| Compound | Symmetry | Theory | Transparency bandwidth above the lowest plasmon energy [eV] | Chroma in the L*a*b* color space | Lightness index L* | Color coordinate a* | Colour coordinate b* | Minimum plasma energy over polarizations [eV] |
|---|---|---|---|---|---|---|---|---|
| La3BiO4 | P4/mmm | r2SCAN meta-GGA | 1.89 | 35 | 47 | 26 | 24 | 0.18 |